hexagonal SnMoS4 (space group P-6m2, hexagonal), P atom occupying a S lattice site (next to 3 Mo), 1 out of 16 by LDA (remark: doubtful: it includes the strain energy of another functional's geometry) => substitution energy 1.30 eV
Ta4CN (space group P-3m1) by optB88-vdW => electronic DOS in a window of about ±0.4 eV centered on the Fermi energy 0.361 states/eV per atom